First-principles data

PET-OMat-S (machine-learned potential) gives MgZnCuInS4 (space group I-4) a VRH shear modulus G of 25.70 GPa, a Hill Young's modulus EH of 67.94 GPa, a highest Γ-point phonon frequency of the simulation cell of 339.2 cm-1, an energy relative to the composition-weighted average of Mg2CuInS4 and Zn2CuInS4 in their I-42m forms of 0.925 meV/atom, a ν_VRH of 0.322 and a speed of sound (longitudinal, polycrystalline) of 5.074 km s⁻¹.

PET-OMat-S (machine-learned potential) predicts that hexagonal InGaO3 (space group P6_3/mmc) (uniaxial strain ∥ [11-20]: -2.25%) has an energy relative to the unstrained structure of 3.368 meV/atom and an axial stress under uniaxial loading (tensile positive) of -4.082 GPa.